{"compound": "EuSi2", "space_group": "P-3m1", "method": "DFT-r2SCAN", "density ρ [g/cm^3]": 5.49, "signed distance to the hull of all other phases (positive above) [meV/atom]": 38, "E_coh per atom [eV per atom]": 4.37, "D(EF) [per eV per atom]": 0.39, "lab value": "EuSi2 (phase not stated): density = 5.46 g/cm³ (298 K, tetragonal crystals)"}
{"compound": "HgSi2O4Cl2", "space_group": "P2_1/m", "method": "r2SCAN+rVV10", "shear modulus μ [GPa]": 14, "Young modulus [GPa]": 37}
{"compound": "K2CaCuF6", "space_group": "P4/mmm", "method": "DFT-r2SCAN", "remark": "the magnetic order is undecided", "magnetic moment per atom [μB per atom]": 0.00}
{"compound": "La2YbO4I", "space_group": "P4/mmm", "method": "DFT-PBEsol", "PBEsol band gap excluding f states (at the Hubbard-I valence) [eV]": 2.5}
{"compound": "Th7Ir3", "space_group": "P6_3mc", "method": "DFT-r2SCAN", "computed band gap [eV]": 0.00, "lab value": "band gap = 0 eV (D10_2, a metal, no gap)"}
{"compound": "Sr3Tm2O6", "space_group": "R-3c", "method": "DFT-HSE06", "density ρ [g/cm^3]": 6.78, "signed distance to the hull of all other phases (positive above) [meV/atom]": 95}
{"compound": "K3FeO4", "space_group": "Fmm2", "method": "DFT-r2SCAN", "magnetic moment per atom [μB per atom]": 0.00}
{"compound": "GdSeF", "space_group": "P4/nmm", "method": "DFT-r2SCAN", "shear modulus μ [GPa]": 51, "Young modulus [GPa]": 130}
{"compound": "Bi2PtO2Se2", "space_group": "Immm", "method": "HSE06+D3", "computed direct band gap [eV]": 1.82, "density ρ [g/cm^3]": 10.22, "signed distance to the hull of all other phases (positive above) [meV/atom]": 59}
{"compound": "RbGdO2", "space_group": "R-3m", "method": "DFT-PBE", "shear modulus μ [GPa]": 43, "Young modulus [GPa]": 108}
{"compound": "V4C2N", "space_group": "C2/m", "system": "no spin", "method": "DFT-r2SCAN", "average volume per atom [A^3/atom]": 9.8}
{"compound": "BaAu2P4", "space_group": "Fddd", "method": "DD-r2SCANH with spin-orbit coupling", "computed band gap [eV]": 0.84}